Computed values

compound  theory  remark  0 K thermochemical threshold energy [eV]
gas-phase ion-pair formation e⁻ + BMe2Br → BMe2⁺ + Br⁻ + e⁻  B2GP-PLYP-D3(BJ)//ωB97X-D3(BJ)  not checked against measurements  7.26
the gas-phase dissociative electron attachment e⁻ + Zr(OEt)3 → Zr(OEt)2 + OEt⁻  ωB97M-V//ωB97X-D3(BJ)  not checked against measurements; a ground state's spin is unsure; spin-contaminated  3.53
dissociative ionization of gaseous GaCl2(PH3) by electron impact to give GaCl2 + PH3⁺ + 2 e⁻  B2GP-PLYP-D3(BJ)//ωB97X-D3(BJ)  not checked against measurements  10.18
dissociative (e,2e) reaction of gas-phase InBrI leading to neutral InBr and the I⁺ ion  r2SCAN-D4//ωB97X-D3(BJ)  not checked against measurements  11.47